Within r2SCAN+rVV10, Ta4TeS7 (R3m, No. 160) is found to have a density of states within about 0.4 eV of the Fermi energy of 0.522 states/eV per atom.
Nb5BaO8 (P4/m, No. 83) (+0.75% biaxial strain in the (001) plane) was studied in GGA-PBEsol, where its density of states within about 0.4 eV of the Fermi energy equals 0.201 states/eV per atom, its ΔE vs. the undeformed cell equals 1.830 meV/atom and its mean in-plane stress σ_∥ (positive = tensile) equals 2.989 GPa.
Within r2SCAN+D3(BJ), Ta8SeS3 (I4mm, No. 107) (at 12 GPa) is found to have a density of states within about 0.4 eV of the Fermi energy of 0.437 states/eV per atom.
Within LDA, In2SnGeGa2S6 (Amm2, No. 38) is found to have a density of states within about 0.4 eV of the Fermi energy of 0.361 states/eV per atom.
Within r²SCAN, Rh6PdCu (C2) is found to have a density of states within about 0.4 eV of the Fermi energy of 1.311 states/eV per atom and a total energy minus that of the C2/m configuration in which 50% of pairs are unlike of -0.508 meV/atom.
La4AsSe7 (P-4m2, No. 115) (on the lattice of La4AsTe7) was studied in HISS, where its density of states within about 0.4 eV of the Fermi energy equals 0.169 states/eV per atom.
ScSrS2 (R-3m, No. 166) was studied in r²SCAN, where its density of states within about 0.4 eV of the Fermi energy equals 0.433 states/eV per atom.
HfTi2N3 (P21/m) was studied in HSEsol, where its density of states within about 0.4 eV of the Fermi energy equals 0.288 states/eV per atom.